Calculated properties

## Sc4InN5 (C2/m), C_N (next to 6 Sc), 1 of 15 replaced
DFT (PBEsol) results
substitution energy: 4.07 eV

## TlPF6 (R-3m), Cd_Tl, -1% biaxial strain in the (0001) plane (indexed on the ordered cell), 1 in 4
DFT-LDA results
remark: doubtful: it includes the strain energy of another functional's geometry
substitution energy: 2.26 eV

## Hf2Zr2C3N (R-3m), Mo_Hf, 1 of 8 replaced
DFT (PBEsol) results
substitution energy: 2.90 eV

## RuVCN (P3m1), Sb substituting for V (next to 6 N), 1 in 8
PET-OMAD-S (machine-learned potential) results
substitution energy: 7.25 eV

## HfZrTaSe6, Sb_Se (next to 2 Ta and 1 Zr) in a sheet, 1 of 18 replaced
MACE-MPA-0 (machine-learned potential) results
substitution energy: 1.75 eV

## C54 TiSi2 (Fddd), Hf substituting for Ti, 1 in 12
DFT (PBE) results
substitution energy: 0.35 eV

## MgZnO2 (P3m1), F substituting for O (site 6 of 6), 1 in 18
DFT (PBE) results
remark: doubtful: it includes the strain energy of another functional's geometry
substitution energy: 0.18 eV

## NbWSe2Te2 (P-6m2), Ta substituting for W, 1 in 4
PBE+D3(BJ) results
substitution energy: -0.60 eV

## Pb3Hf3N8 (Imm2), O_N (site 4 of 4), 1 of 16 replaced
MACE-MPA-0 (machine-learned potential) results
substitution energy: -3.52 eV

## CuAu-ordered InGaP2 (P-4m2), Si_P, 1 of 16 replaced
PET-OMat-S (machine-learned potential) results
substitution energy: 1.44 eV

## yuanjiangite (AuSn), Bi_Sn, 1 of 16 replaced
DFT-LDA results
substitution energy: 0.38 eV

## skutterudite FeSb3, Ge_Sb, 1 of 24 replaced
PET-OMat-S (machine-learned potential) results
substitution energy: 0.48 eV

## WMo2C3 (P-6m2), Cr_W, 1 of 4 replaced
MACE-MPA-0 (machine-learned potential) results
substitution energy: 0.57 eV

## Y2ScInN4 (I-4m2), C substituting for N (next to 1 In, 2 Sc and 3 Y), 1 in 16
DFT (PBE) results
substitution energy: 3.35 eV

## K (Im-3m), Sr_K, 1 of 32 replaced
PBE+D3(BJ) results
remark: doubtful: it includes the strain energy of another functional's geometry
substitution energy: 0.42 eV

## Ga3Al2P3As2 (Cm), Si substituting for As (next to 3 Al and 1 Ga), 1 in 6
RPBE+D3 results
remark: doubtful: it includes the strain energy of another functional's geometry
substitution energy: 2.00 eV

## Cd2Sn2AsP3 (C2), In_Cd, 1 of 8 replaced
DFT (PBE) results
remark: doubtful
substitution energy: 0.31 eV

## Ga4Te3Se (P3m1), P_Te (site 2 of 3), 1 of 12 replaced
PBE+D3(BJ) results
remark: doubtful
substitution energy: 0.63 eV

## Mg5ZnO6 (C2/m), P_O (next to 4 Mg and 2 Zn), 1 of 12 replaced
DFT (PBEsol) results
substitution energy: 7.68 eV

## Mg2Cd4Se3Te3 (P3m1), Sb_Cd (site 2 of 4), 1 of 12 replaced
DFT (PBEsol) results
substitution energy: 2.18 eV

## WMoS3Te (P3m1), Se substituting for S (site 1 of 3), 1 in 12
PET-MAD-S 1.6+D3(BJ) (machine-learned potential) results
substitution energy: 0.52 eV

## In2SeS (R3m), I substituting for Se, 1 in 7
PBE+D3(BJ) results
substitution energy: 0.98 eV

## InGaAl2N4 (P-42m), Sn_In, 1 of 4 replaced
PET-OMat-S (machine-learned potential) results
substitution energy: 0.39 eV

## Na2SO4-V, F_O, 1 of 16 replaced
SevenNet-0 (machine-learned potential) results
substitution energy: 0.54 eV

## AlGa3N4 (P3m1), O_N (site 4 of 4), 1 of 16 replaced
r2SCAN+D3(BJ) results
substitution energy: -0.29 eV

## MgGePb2N4 (I-4), Li_Ge, 1 of 4 replaced
r2SCAN+D3(BJ) results
remark: doubtful: it includes the strain energy of another functional's geometry
substitution energy: 1.05 eV

## WMoS2Te2 (P3m1), In_W, 1 of 4 replaced
r2SCAN+SOC results
remark: doubtful: it includes the strain energy of another functional's geometry
substitution energy: 3.18 eV

## SnGe (P3m1), Si_Ge (next to 4 Ge), 1 of 12 replaced
optB88-vdW results
substitution energy: 0.30 eV

## Ta3Pb (Pm-3n), Zr_Ta, 1 of 24 replaced
DFT (PBEsol) results
substitution energy: -0.28 eV

## CuIn2S4 (I4_1/amd), Ge_In, 1 of 8 replaced
DFT-LDA results
remark: doubtful: it includes the strain energy of another functional's geometry
substitution energy: 0.29 eV

## InGa3O6 (R3), Mg_Ga (site 1 of 3), 1 of 12 replaced
DFT (PBEsol) results
substitution energy: 0.20 eV

## In2GaN3 (P3m1), Sn substituting for Ga (site 1 of 2), 1 in 6
DFT (PBE) results
remark: doubtful: it includes the strain energy of another functional's geometry
substitution energy: 1.05 eV